DFT results

Task: estimate the PBEsol result for cubic Rh3NiSi8 (Pm-3m, No. 221) (remark: doubtful).
Answer: mixing energy relative to NiSi2 and RhSi2 in the Fm-3m structure -23.79 meV atom⁻¹

Task: estimate the RPA@r2SCAN result for tetragonal RhNiSi4 (P4/mmm, No. 123).
Answer: mixing energy relative to NiSi2 and RhSi2 in the Fm-3m structure -39.71 meV atom⁻¹